Computed values

We ran mTASK on Cu substituting for Zn in Mg3ZnO4 (space group P-43m) (1 in 4) and found that its total magnetization of the cell is 0.996 μB and its largest on-site spin moment is 0.665 μB.
We ran r2SCAN on a two-dimensional crystal of TiSnS3Se (space group Cm, no. 8) (number of layers: 1) (remark: doubtful) and found that its electron affinity χ is 6.34 eV.
We ran PBEsol on substitutional zinc on the platinum site in Mg4PtSi2 (space group R-3m, no. 166) (1-in-4 replacement) and found that its N(E) within ~0.4 eV of E_F is 0.305 states/eV per atom.
We ran r2SCAN on B3PAsSb(0 1 0) (space group Cm, no. 8) (8.5 Å slab) and found that its VBM depth below vacuum is 5.45 eV.
When a neutral vacancy on the nitrogen sublattice (next to 1 In and 5 Sc) in YSc4In3N8 (space group C2/m, no. 12) (vs. pure elements, 32 atoms/cell) is calculated with BEEF-vdW (remark: doubtful: it includes the strain energy of another functional's geometry), the energy of formation is 2.99 eV.
When the (010) surface of YB2C (space group Pbam) (6.8 Å film) is calculated with r2SCAN, the surface formation energy is 2.38 J m-2.
When V2Ir3Zn(1 0 1) (space group P4/mmm, no. 123) (10.7 Å slab) is calculated with HSE06, the E_vac − E_F is 4.27 eV.
When Ta6Mo5Co (space group Immm) is calculated with PBEsol, the average volume per atom is 15.9 Å³ per atom.
We ran SevenNet-l3i5 (machine-learned potential) on NbCo3 (space group R-3m) and found that its bulk modulus B is 223 GPa.
We ran HISS on substitutional cadmium on the hafnium site in HfNi2Si2 (space group I4/mmm, no. 139) (1-in-5 replacement) and found that its N(E) within ~0.4 eV of E_F is 0.313 states/eV per atom.
When substitutional silicon on the carbon site in MgHf2C (space group R-3m, no. 166) (1-in-13 replacement) is calculated with PET-MAD-S 1.6 (machine-learned potential), the substitutional energy is 2.74 eV.
We ran r2SCAN on neutral antisite cobalt on the niobium sublattice in Heusler NbCo2Al (periodic cell with 32 atoms) and found that its avg. 1NN radial relaxation around the defect (+ outward, − inward) is -0.066 Å and its displacement d_max of the most displaced host atom is 0.066 Å.
When substitutional cobalt on the iron site in ScFeSi (space group P4/nmm, no. 129) (1-in-8 replacement) is calculated with r2SCAN, the N(E) within ~0.4 eV of E_F is 0.666 states/eV per atom.
When a neutral vacancy on the iridium sublattice (site 1 of 2) in Ir3Rh5 (space group Pmm2, no. 25) (32-atom cell, Rh-rich growth conditions) is calculated with PBEsol, the energy of formation is 2.09 eV.
When KEuPdO3(1 0 0) (space group C2/m, no. 12) (18.9 Å slab) is calculated with HISS, the VBM depth below vacuum is 4.53 eV.
We ran SG4 on ScNi2Sb(10-10) (space group P6_3/mmc, no. 194) (10.9 Å slab) and found that its E_vac − E_F is 3.45 eV.